ordered AlSe$_{0.75}$S$_{0.25}$ in P3m1, -1% (0001) biaxial strain by PET-OMAD-S+D3(BJ) (machine-learned potential) => volume 22.2 Å³/atom
Li$_{2}$LaBiS$_{4}$ in C2/m by PET-MAD-S 1.6+D3(BJ) (machine-learned potential) => volume 21.7 Å³/atom
cubic Rb$_{3}$Bi, -0.8% strain applied along the [110] axis by PET-OMAD-S (machine-learned potential) => volume 44.4 Å³/atom
Zn2HgSn in Cm by PBEsol => volume 20.1 Å³/atom